DFT results

According to LDA, an anatase TiO2 supercell of 16 formula units with 1 In and 1 Ta substituting for Ti (energetically lowest configuration found, stress-free, space group Pmm2, axes from ideal anatase (a ≤ b), single-domain state, 0 K, at constant strain) (remark: the same calculation in r2SCAN+rVV10 missed its lab check; functionals disagree on whether it's polar) has a smallest principal static dielectric constant εs,min of 24.3, an intermediate principal static dielectric constant of 57.2 and a largest principal static dielectric constant of 108.
At the LDA level, an anatase TiO2 supercell of 16 formula units with 1 Er and 1 Ta substituting for Ti (most stable ordering identified (P1), optimized at zero stress, undistorted anatase axes labeled so that a ≤ b, single-domain state at 0 K and fixed strain) (remark: the same calculation in r2SCAN+rVV10 missed its lab check; the cell is polar, so this may be a frozen ferroelectric's response) shows a smallest principal static dielectric constant εs,min of 26.0, an intermediate principal static dielectric constant of 56.9 and a largest principal static dielectric constant of 61.6.
At the PBEsol level, a rutile TiO2 supercell (8 formula units) with 2 Al and 1 Mo substituting for Ti atoms (most stable configuration found, fully relaxed cell, C2 symmetry, parent rutile axes a ≤ b, monodomain response at 0 K and fixed strain) (remark: the same calculation in r2SCAN+rVV10 missed its lab check; functionals give different space groups; the cell is polar, so this may be a frozen ferroelectric's response; undoped rutile TiO2 comes out much too soft) shows a smallest principal static dielectric constant εs,min of 33.1, an intermediate principal static dielectric constant of 67.4 and a largest principal static dielectric constant of 217.